Task: estimate the HSE06 result for a pair made of a S-on-C substitution and a B-on-C substitution in 4H-SiC in P6_3mc (4H polytype, charge 0, spin 1/2, on the hexagonal site of C and the quasi-cubic site of C, about C1 symmetry, nucleus: Si with 4 C at 1.88 to 1.89 Å, 2.72 Å from the atom with the most spin) (remark: probably depends on the cell's size; rough, as it's sensitive to the k-mesh; the isotropic part lacks core polarization).
Answer: Si-29 contact hyperfine constant -31.1 MHz and ²⁹Si anisotropic hyperfine parameter b (with A∥ = a + 2b) -1.76 MHz

Task: estimate the r²SCAN result for an O atom (bonded to 1 In and 3 Zn; 2.89 Å from the defect) at an O vacancy holding two H (charge 0; as two H on metals; the missing O was bonded to 4 Zn; nearest metals Zn at 1.7 Å, Zn at 2.0 Å, Zn at 2.5 Å, Zn at 3.1 Å and Zn at 3.4 Å) in amorphous In-Zn oxide (In:Zn = 1:3) (remark: such values missed their lab check; a learned potential made the glass; includes a lasting rearrangement of the glass).
Answer: ¹⁷O quadrupole coupling C_Q (eQV_zz/h) 2.98 MHz and η (EFG) 0.12

Q: What does r2SCAN+rVV10 on r2SCAN geometries give for interstitial Ni in amorphous La2Hf2O7 (q = 0, cell-to-cell mean) (remark: not checked against measurements; a learned potential made the glass)?
A: The migration energy barrier to a distance of 10 Å, referenced to the lowest site is 1.53 eV.

Q: What does r2SCAN+rVV10//rev-vdW-DF2 give for the elementary step Ir(CH2CHCH2)3* + H* → Ir(CH2CHCH2)2* + CH3CHCH2* on Ir(100) (remark: this method puts whole depositions too far uphill)?
A: The reaction energy for separately adsorbed reactants and products is -3.80 eV.

Q: What does HSE06 on r2SCAN geometries give for 3C-SiC (F-43m) with S on 3.12% of the C sites (1.5×10²¹ cm⁻³) (periodic array of neutral dopants, at the undoped r2SCAN lattice, no spin-orbit coupling) (remark: this method missed its lab check)?
A: The optical effective mass m*_opt from rigidly filling the undoped host's conduction band with as many electrons is 0.402 m₀ and the unscreened Drude plasma frequency of the pure host with equivalent rigid-band electron doping is 3.22 eV.

Task: estimate the r2SCAN with HSE06 band edges result for Si on Ga's site in luzonite Ga3AlAs4 in P-43m (an ordered alloy, in the growth that favours it most, with chemical potentials relative to the elements of -0.16 eV for Si and -0.82 eV for Ga) (remark: not checked against measurements).
Answer: charge-state +1 formation energy (E_F at the VB maximum) -0.45 eV, charge-state -1 formation energy (E_F at the VB maximum) 3.35 eV and formation energy for E_F in the middle of the band gap 0.39 eV

Q: What does HSE06 give for a Ga vacancy near the interface of HfO2 on GaAs(110) (7.1 Å into the GaAs from interface 2, the lower (110) face of GaAs against HfO2, at a site bonded to 4 As) (remark: one site in one model; this method missed its lab check)?
A: The position of the vertical -2 → -3 level above the top of the valence band of GaAs is 0.96 eV, the relaxation energy after the vertical transition from charge -2 to -3 is 0.30 eV, the position of the vertical -3 → -2 level above the top of the valence band of GaAs is 0.49 eV, the relaxation energy after the vertical transition from charge -3 to -2 is 0.17 eV and the ΔQ between the relaxed geometries of charge states -2 and -3 is 3.2 amu^½ Å.

Q: What does HISS give for substitutional C on an O site with added F near the amorphous HfO2/amorphous InGaZnO4 interface (a-InGaZnO4 side of interface 1, d = 3.1 Å) (remark: one site in one model; includes a wider rearrangement of the stack; its depth differs with its charge; not checked against measurements)?
A: The E_b(F) at constant q = +3 (vs. free F atom, E_b > 0 means bound) is 3.28 eV.

Task: estimate the HSE06 result for a V_As–H pair near the Al2O3/In0.5Ga0.5As(001) heterointerface, cation-terminated substrate (2.0 Å from interface 1 into the In0.5Ga0.5As, whose upper (001) face is cation-terminated and abuts Al2O3) (remark: one site in one model; the passivant doesn't stay bonded at the defect; includes a wider rearrangement of the stack; its depth differs with its charge; this method missed its lab check).
Answer: defect transition level (+2/0) above E_V of In0.5Ga0.5As 0.23 eV

Q: What does HSE06 ΔSCF on r2SCAN geometries give for an O atom (neighbours Zn at 1.97 Å (which has 5 O), In at 2.12 Å (5 O), In at 2.14 Å (5 O), Zn at 2.27 Å (5 O)) in amorphous In-Ga-Zn oxide (In:Ga:Zn = 5:1:3) (defect-free, quenched sample 6) (remark: not checked against measurements; a learned potential made the glass)?
A: The ΔBE(O 1s) relative to the O mean in the defect-free film is -0.20 eV.

Q: What does r2SCAN on r2SCAN+rVV10 geometries give for an N atom (in C6H18N3Zr; bonded to 2 C and Zr, and to Zn of the surface; one of 2 alike) of the adsorbed product of the step Zr(NMe2)4 → Zr(NMe2)3* + NMe2* on adsorbate-free wurtzite-type ZnO(10-10) (adsorbed at a surface density of 0.75 × 10¹⁴ per cm²) (remark: the product may have lower forms)?
A: The net Bader charge of the nitrogen atom in the ground state is -1.25 e, the q_Bader(N) with the core hole (hole charge included) is -1.20 e, the gain in QTAIM electron population of the adsorbate due to the core hole (exaggerates the charge transfer) is 0.26 and the CLS_max − CLS_min for N 1s over like atoms (initial state) is 0.05 eV.

Q: What does HSE06 ΔSCF on r2SCAN+rVV10 geometries give for a C atom (bonded to H, O and 2 C) of intact adsorbed AlMe2(OiPr) on bare β-Si3N4(0001) (coverage 0.67 per nm²) (remark: not checked against measurements; the surface is metastable, as it has a lower form; at best metastable, as a reacted form is lower)?
A: The C 1s binding energy shift relative to C bonded to H, O and 2 C in gas-phase AlMe2(OiPr) is 0.94 eV.

Task: estimate the r²SCAN result for Cl trapped at a vacancy of Rh in RhSi in Pnma (Cl next to 4 Si and 1 Rh).
Answer: lowest of the three local vibrational mode energies of Cl (host atoms fixed) 32 meV, intermediate ħω of the three localized Cl modes in a rigid host lattice 33 meV and highest Cl vibrational frequency ħω in the rigid-lattice approximation 38 meV

Q: What does DD-r2SCAN + one-dimensional multiphonon theory with HSE06 coupling give for a pair made of the In vacancy and a Ti-on-In substitution in bixbyite In2O3 in Ia-3 (first In site 6-coordinate by O, mean 2.18 Å, second In site 6-coordinate by O, mean 2.19 Å, spin-only moments 2 μB (charge +2) and 1 μB (charge +1)) (remark: the same atoms are lower as another defect; the host also self-traps holes; from an extrapolated curve; the repulsion is overstated; such values missed their lab check badly, and real capture can be far faster)?
A: The hole capture cross section by direct multiphonon emission at 300 K for the defect in charge state +1 is 2.2e-20 cm².

Q: What does ωB97M-V/SMD//B3LYP-D4 give for the aqueous Hf(OH)2F-OHf(OH)3 + H3PO4 reaction (Hf–O cleavage, HfO2 cluster model) (3 additional explicit waters, etchant concentration 1 mol/L, via initial coordination of the entering group to the metal) (remark: this method missed its lab check; the change with temperature is unreliable; the metal has fewer neighbors than in many solids, so may react far more easily than its film; the metal may hold too few waters; ωB97M-V's barriers on metals are below measured ones; forms with a further bridge, which can be much lower, were left out)?
A: The ΔG‡ at 80 °C (maximum rise in G from the reactants or any prior minimum) is 53.9 kJ/mol, the common logarithm of the transition-state theory (TST) rate per bond per second in 1 molar etchant at 80 °C is 4.9, the ΔG‡ at 160 °C (maximum rise in G from the reactants or any prior minimum) is 57.7 kJ/mol and the common logarithm of the transition-state theory (TST) rate per bond per second in 1 molar etchant at 160 °C is 6.0.

Task: estimate the r2SCAN on HSE06 geometries result for a pair made of the N vacancy and a Zn-on-Al substitution in AlN (charge +1, spin 1/2, about Cs symmetry, nucleus: N with 4 Al at 1.84 to 1.92 Å, 1.84 Å from the atom with the most spin, mean of 2 alike).
Answer: ¹⁴N nuclear quadrupole coupling constant 0.40 MHz and spin density integrated over the atom's Voronoi cell 0.026 electrons

Q: What does r²SCAN give for Hf on La's site next to Y on La's site in hexagonal La2O3 in P-3m1 (in its lowest form at each charge) (remark: not checked against measurements)?
A: The lowest of the three principal elastic dipole components, charge +1, Fermi level pinned to the VBM (positive = lattice dilation) is -14.8 eV, the middle eigenvalue of the elastic dipole tensor, charge state +1, E_F at the valence band maximum (positive for lattice expansion) is -13.3 eV and the maximum principal elastic dipole, charge +1, E_F − E_VBM = 0 (positive for expansion) is -3.1 eV.

Task: estimate the r2SCAN on HSE06 geometries result for Li on Ga's site next to interstitial Be in wurtzite GaN in P63mc (charge +1, spin 1/2, about Cs symmetry, nucleus: Ga with 4 N at 1.94 to 1.95 Å, 3.49 Å from the atom with the most spin).
Answer: ⁶⁹Ga quadrupolar coupling constant C_Q -1.94 MHz and spin density integrated over the atom's Voronoi cell -0.002 electrons

Task: estimate the ωB97M-V//ωB97X-D3(BJ) result for gaseous Te(NEt2)(OH) (name: (diethylamido)(hydroxo)tellurium) (remark: the ion is at best metastable).
Answer: cation energy change on optimisation from the neutral molecule's geometry -0.67 eV

Task: estimate the HSE06 result for a Re-on-Nb substitution in ferroelectric LiNbO3 (remark: spin-orbit coupling matters here, and is left out; less sure for a partly filled d or f shell; a charge may not be stable; the host's gap is unsure).
Answer: charge-state transition level (1+/0) referenced to the VBM 3.27 eV, charge-state transition level (1+/0) under the CBM 1.86 eV, charge-state transition level (0/1-) referenced to the VBM 3.45 eV and charge-state transition level (0/1-) under the CBM 1.68 eV

Task: estimate the r²SCAN result for the 11 O atoms (those within 4 Å of the defect) at an O vacancy holding one H (charge +1; as H on metal; the missing O was bonded to 2 Ga and 1 Zn; nearest metals Ga at 2.1 Å, Zn at 2.3 Å, Ga at 2.4 Å, Ga at 3.0 Å and Zn at 3.2 Å) in amorphous Ga-Zn oxide (Ga:Zn = 1:2) (remark: not checked against measurements; a learned potential made the glass; includes a lasting rearrangement of the glass; without the cell's charged background, about 0.2 eV higher per unit of positive charge).
Answer: mean O 1s ΔBE (initial state, same atoms, defective minus defect-free) 0.09 eV

Q: What does r2SCAN+rVV10 with HSE06 band edges give for a Pt-on-As substitution in monoclinic As2Se3 (Wyckoff site 4e with 3 Se neighbors at an average distance of 2.42 Å, under the growth conditions most favorable to the defect, Δμ_Pt = -1.24 eV and Δμ_As = -0.28 eV relative to the elemental phases) (remark: not converged with the cell's size; not checked against measurements)?
A: The charge-state +2 formation energy (E_F at the VB maximum) is 1.60 eV.

Task: estimate the DD-PBE0 on HSE06 geometries result for a pair made of the O vacancy and a Ti-on-Hf substitution in HfSiO4 in I4_1/amd (charge -2, spin 1, about Cs symmetry, nucleus: Hf with 7 O at 2.07 to 2.27 Å, 3.28 Å from the atom with the most spin).
Answer: spin density integrated over the atom's Voronoi cell 0.066 electrons

Task: estimate the DD-PBE0 on r2SCAN geometries result for Ir interstitial in a-SiOCN with 11% H (average of the lowest-energy sites of the cells) (remark: not checked against measurements; the glass is a bond-switching model; charge or spin leaves the guest in some cells).
Answer: charge-state transition level (3+/2+) referenced to the VBM 0.76 eV